First-principles data

Ba3P2Se4O4 [P-1, no. 2] was studied in r2SCAN, where its root mean square displacement (RMSD) of Ba along the crystallographic a axis at 298 K equals 0.136 Å, its rms vibrational amplitude of Ba in the b direction at 298 K equals 0.148 Å, its u_rms,∥c(Ba, 298 K) equals 0.126 Å, its root mean square displacement (RMSD) of P along the crystallographic a axis at 298 K equals 0.102 Å, its rms vibrational amplitude of P in the b direction at 298 K equals 0.118 Å and its u_rms,∥c(P, 298 K) equals 0.108 Å. Within r²SCAN+rVV10, HfGeTe4 [Cmc2_1, no. 36] is found to have a root mean square displacement (RMSD) of Hf along the crystallographic a axis at 298 K of 0.083 Å, an rms vibrational amplitude of Hf in the b direction at 298 K of 0.099 Å, a u_rms,∥c(Hf, 298 K) of 0.088 Å, a root mean square displacement (RMSD) of Ge along the crystallographic a axis at 298 K of 0.097 Å, an rms vibrational amplitude of Ge in the b direction at 298 K of 0.112 Å and a u_rms,∥c(Ge, 298 K) of 0.096 Å. GdNbO4 [C2/c] was studied in r2SCAN, where its root mean square displacement (RMSD) of Gd along the crystallographic a axis at 298 K equals 0.068 Å, its rms vibrational amplitude of Gd in the b direction at 298 K equals 0.066 Å, its u_rms,∥c(Gd, 298 K) equals 0.069 Å, its root mean square displacement (RMSD) of Nb along the crystallographic a axis at 298 K equals 0.066 Å, its rms vibrational amplitude of Nb in the b direction at 298 K equals 0.071 Å and its u_rms,∥c(Nb, 298 K) equals 0.060 Å. YCrO4 [I41/a] was studied in r²SCAN+U, where its u_rms,∥c(Y, 298 K) equals 0.066 Å, its u_rms of Y perpendicular to c at 298 K equals 0.069 Å, its u_rms,∥c(Cr, 298 K) equals 0.074 Å, its u_rms of Cr perpendicular to c at 298 K equals 0.060 Å, its u_rms,∥c(O, 298 K) equals 0.083 Å and its u_rms of O perpendicular to c at 298 K equals 0.084 Å. Within r²SCAN+rVV10, Pt2CuF12 [P-1, no. 2] is found to have a root mean square displacement (RMSD) of Cu along the crystallographic a axis at 298 K of 0.089 Å, an rms vibrational amplitude of Cu in the b direction at 298 K of 0.083 Å, a u_rms,∥c(Cu, 298 K) of 0.091 Å, a root mean square displacement (RMSD) of Pt along the crystallographic a axis at 298 K of 0.091 Å, an rms vibrational amplitude of Pt in the b direction at 298 K of 0.086 Å and a u_rms,∥c(Pt, 298 K) of 0.088 Å. ordered Hf0.875Ti0.125O2 [P1, no. 1] was studied in r2SCAN, where its root mean square displacement (RMSD) of Hf along the crystallographic a axis at 298 K equals 0.055 Å, its rms vibrational amplitude of Hf in the b direction at 298 K equals 0.055 Å, its u_rms,∥c(Hf, 298 K) equals 0.055 Å, its root mean square displacement (RMSD) of Ti along the crystallographic a axis at 298 K equals 0.059 Å, its rms vibrational amplitude of Ti in the b direction at 298 K equals 0.077 Å and its u_rms,∥c(Ti, 298 K) equals 0.057 Å. Within r2SCAN, AlGeO3 [P-31m, no. 162] is found to have a u_rms,∥c(Al, 298 K) of 0.072 Å, a u_rms of Al perpendicular to c at 298 K of 0.056 Å, a u_rms,∥c(Ge, 298 K) of 0.055 Å, a u_rms of Ge perpendicular to c at 298 K of 0.057 Å, a u_rms,∥c(O, 298 K) of 0.078 Å and a u_rms of O perpendicular to c at 298 K of 0.064 Å. Within r2SCAN, alpha-Ba2P2O7 is found to have a root mean square displacement (RMSD) of O along the crystallographic a axis at 298 K of 0.111 Å, an rms vibrational amplitude of O in the b direction at 298 K of 0.116 Å and a u_rms,∥c(O, 298 K) of 0.109 Å. Within r2SCAN, SrRb2P2O7 [C2/c, no. 15] is found to have a root mean square displacement (RMSD) of P along the crystallographic a axis at 298 K of 0.093 Å, an rms vibrational amplitude of P in the b direction at 298 K of 0.090 Å, a u_rms,∥c(P, 298 K) of 0.093 Å, a root mean square displacement (RMSD) of O along the crystallographic a axis at 298 K of 0.136 Å, an rms vibrational amplitude of O in the b direction at 298 K of 0.119 Å and a u_rms,∥c(O, 298 K) of 0.137 Å. AlGa2MnS6 [C2/c, no. 15] was studied in r2SCAN, where its root mean square displacement (RMSD) of Mn along the crystallographic a axis at 298 K equals 0.095 Å, its rms vibrational amplitude of Mn in the b direction at 298 K equals 0.079 Å, its u_rms,∥c(Mn, 298 K) equals 0.093 Å, its root mean square displacement (RMSD) of Ga along the crystallographic a axis at 298 K equals 0.090 Å, its rms vibrational amplitude of Ga in the b direction at 298 K equals 0.088 Å and its u_rms,∥c(Ga, 298 K) equals 0.085 Å. CaHAsO4·2H2O [Cc, no. 9] was studied in r²SCAN+rVV10, where its root mean square displacement (RMSD) of As along the crystallographic a axis at 298 K equals 0.087 Å, its rms vibrational amplitude of As in the b direction at 298 K equals 0.090 Å, its u_rms,∥c(As, 298 K) equals 0.091 Å, its root mean square displacement (RMSD) of O along the crystallographic a axis at 298 K equals 0.138 Å, its rms vibrational amplitude of O in the b direction at 298 K equals 0.115 Å and its u_rms,∥c(O, 298 K) equals 0.139 Å. RuMgO4 [P2/c, no. 13] was studied in r2SCAN, where its root mean square displacement (RMSD) of Mg along the crystallographic a axis at 298 K equals 0.077 Å, its rms vibrational amplitude of Mg in the b direction at 298 K equals 0.080 Å, its u_rms,∥c(Mg, 298 K) equals 0.072 Å, its root mean square displacement (RMSD) of Ru along the crystallographic a axis at 298 K equals 0.063 Å, its rms vibrational amplitude of Ru in the b direction at 298 K equals 0.057 Å and its u_rms,∥c(Ru, 298 K) equals 0.054 Å. SnCd2SiAs4 [I-42m, no. 121] was studied in r²SCAN+rVV10, where its u_rms,∥c(Cd, 298 K) equals 0.130 Å, its u_rms of Cd perpendicular to c at 298 K equals 0.134 Å, its u_rms,∥c(Sn, 298 K) equals 0.111 Å, its u_rms of Sn perpendicular to c at 298 K equals 0.101 Å, its u_rms,∥c(Si, 298 K) equals 0.098 Å and its u_rms of Si perpendicular to c at 298 K equals 0.095 Å. Within r2SCAN, Al2SrTeO6 [C2/c, no. 15] is found to have a root mean square displacement (RMSD) of Te along the crystallographic a axis at 298 K of 0.080 Å, an rms vibrational amplitude of Te in the b direction at 298 K of 0.069 Å, a u_rms,∥c(Te, 298 K) of 0.077 Å, a root mean square displacement (RMSD) of O along the crystallographic a axis at 298 K of 0.095 Å, an rms vibrational amplitude of O in the b direction at 298 K of 0.103 Å and a u_rms,∥c(O, 298 K) of 0.085 Å. erniggliite (SnTl2As2S6) was studied in r²SCAN+rVV10, where its u_rms,∥c(S, 298 K) equals 0.144 Å and its u_rms of S perpendicular to c at 298 K equals 0.149 Å. Within r2SCAN, ZnCdSi2As4 [I-4, no. 82] is found to have a u_rms,∥c(As, 298 K) of 0.091 Å and a u_rms of As perpendicular to c at 298 K of 0.088 Å. Within r²SCAN+U, AlCrGeO6 [P42nm] is found to have a u_rms,∥c(Al, 298 K) of 0.052 Å, a u_rms of Al perpendicular to c at 298 K of 0.060 Å, a u_rms,∥c(Cr, 298 K) of 0.048 Å, a u_rms of Cr perpendicular to c at 298 K of 0.057 Å, a u_rms,∥c(Ge, 298 K) of 0.049 Å and a u_rms of Ge perpendicular to c at 298 K of 0.057 Å. Within r²SCAN+U, InMoO4 [P21/c] is found to have a root mean square displacement (RMSD) of O along the crystallographic a axis at 298 K of 0.080 Å, an rms vibrational amplitude of O in the b direction at 298 K of 0.077 Å and a u_rms,∥c(O, 298 K) of 0.081 Å. Within r2SCAN, BaSiO3 [P2_12_12_1, no. 19] is found to have a root mean square displacement (RMSD) of O along the crystallographic a axis at 298 K of 0.101 Å, an rms vibrational amplitude of O in the b direction at 298 K of 0.122 Å and a u_rms,∥c(O, 298 K) of 0.134 Å. Within r²SCAN+rVV10, PdPb2Br6 [P2_1/c, no. 14] is found to have a root mean square displacement (RMSD) of Pb along the crystallographic a axis at 298 K of 0.160 Å, an rms vibrational amplitude of Pb in the b direction at 298 K of 0.162 Å, a u_rms,∥c(Pb, 298 K) of 0.158 Å, a root mean square displacement (RMSD) of Pd along the crystallographic a axis at 298 K of 0.124 Å, an rms vibrational amplitude of Pd in the b direction at 298 K of 0.122 Å and a u_rms,∥c(Pd, 298 K) of 0.122 Å. Within r2SCAN, β-MoSi2 [P6222] is found to have a u_rms,∥c(Mo, 298 K) of 0.048 Å, a u_rms of Mo perpendicular to c at 298 K of 0.046 Å, a u_rms,∥c(Si, 298 K) of 0.060 Å and a u_rms of Si perpendicular to c at 298 K of 0.062 Å. SnGa2MgN4 [I-42m, no. 121] was studied in r2SCAN, where its u_rms,∥c(N, 298 K) equals 0.068 Å and its u_rms of N perpendicular to c at 298 K equals 0.068 Å. orthorhombic MgGeN2 [Pna21] was studied in r2SCAN, where its root mean square displacement (RMSD) of N along the crystallographic a axis at 298 K equals 0.066 Å, its rms vibrational amplitude of N in the b direction at 298 K equals 0.064 Å and its u_rms,∥c(N, 298 K) equals 0.067 Å. Within r2SCAN, ordered Mg0.5Zn0.5O [R-3m, no. 166] is found to have a u_rms,∥c(Mg, 298 K) of 0.068 Å, a u_rms of Mg perpendicular to c at 298 K of 0.066 Å, a u_rms,∥c(Zn, 298 K) of 0.070 Å, a u_rms of Zn perpendicular to c at 298 K of 0.073 Å, a u_rms,∥c(O, 298 K) of 0.069 Å and a u_rms of O perpendicular to c at 298 K of 0.069 Å.